DFT-r2SCAN gives As4 Ba2 In2 Sr1 (C2/m, No. 12) a conduction-band effective mass of 0.25 m_0.

DFT-PBEsol predicts that Rb2Cd2F4BrCl (I4mm) has a conduction-band effective mass of 0.42 m_0.

DFT-r2SCAN gives Bi1 O4 Y1 (C2/c, No. 15) a conduction-band effective mass of 0.36 m_0.

DFT-PBEsol predicts that ZnCd2Al2Te6 (P1) has a conduction-band effective mass of 0.14 m_0.

AM05 predicts that As1 Li1 O4 Zn1 (I-4, No. 82) has a conduction-band effective mass of 0.46 m_0.

DFT-HSE06 predicts that magnesium boron nitride (Mg3BN3) (P4/mmm, No. 123) has a conduction-band effective mass of 0.32 m_0.

PBEsol+D3(BJ) predicts that ordered GaP0.8Sb0.2 (I-4m2, No. 119) has a conduction-band effective mass of 0.19 m_0.

vdW-DF2 predicts that Au3 O6 Sc1 Y2 (C2/m, No. 12) (remark: doubtful) has a conduction-band effective mass of 0.46 m_0.